DFT results

orthorhombic TiVO4 [Cmmm], (010) facet, film 9.9 angstroms in thickness by PBE => average DOS within approximately ±0.2 eV of the Fermi level 0.346 states/eV per atom, spin polarisation near the Fermi level 99.97 %, maximum local spin moment 1.348 μB
tetragonal NbNiSi [P4_2/mmc], (101) facet, film 13.2 angstroms in thickness by PBE => average DOS within approximately ±0.2 eV of the Fermi level 0.914 states/eV per atom
monoclinic AgCu2Al3 [P2/m], (110) facet, film 4.8 angstroms in thickness by LDA (remark: doubtful) => average DOS within approximately ±0.2 eV of the Fermi level 0.268 states/eV per atom
monoclinic PtPdSi2 [P2_1/m] by LDA => average DOS within approximately ±0.2 eV of the Fermi level 0.245 states/eV per atom